Simulation summary

| Crystal | Space group | Case | Functional | Electron affinity [eV] |
|---|---|---|---|---|
| HgP2 | P43212 | (001) surface, 9.8 Å film | DFT-LDA | 3.51 |